DFT results

We ran r2SCAN+rVV10 on Y₄GaSbTe₂ (P2/m) and found that its Fermi-level DOS projected onto Te 5p orbitals (per eV per Te atom) is 0.054. We ran r2SCAN on Nb5B2Sb (I4/mcm) and found that its real part ε_1 of the complex permittivity for 633 nm light is 3.9 and its ε″(633 nm) is 22.